crystal; space group; case; theory; remark; result
GaZnPdCa(11-20); #160; 6.5 Å film; DFT-PBEsol; -; density of states within about 0.2 eV of the Fermi energy 0.466 states/eV per atom
Cr7Mo6(10-11); #166; 8.2 Å film; hybrid DFT (HSE06); doubtful: it includes the strain energy of another functional's geometry; surface energy 3.25 J/m^2
NbAgCs2S4; #2; Cd replacing Ag, 1 in 4; hybrid DFT (HSE06); -; "calculated largest gap near EF 1.979 eV; calculated occupied-unoccupied gap 1.119 eV; total magnetization of the cell 1 μB; maximum site-projected spin moment 0.587 μB"
Al3Pd2RhHf3(10-10); #189; 18.6 Å film; r²SCAN+D3(BJ)-ATM; -; calculated electronic band gap 0.00 eV
In2ZnAg2S5; #8; -; PET-OMAD-S (machine-learned potential); -; lowest optical phonon frequency at Γ (imaginary shown as negative) 32.44 cm⁻¹
Ni5Rh3; #119; neutral vacancy on the Ni sublattice (next to 6 Ni and 6 Rh), 32-atom cell, Rh-rich; DFT (r2SCAN); -; defect formation enthalpy ΔHf 1.65 eV
ordered Hf1.875Ti0.125Ir; #166; -; hybrid DFT (HSE06); -; density of states within about 0.4 eV of the Fermi energy 0.634 states/eV per atom
Hf2Rh6C; Fm-3m; (111) surface, 18.3 Å film; HSE12; -; work function φ 5.13 eV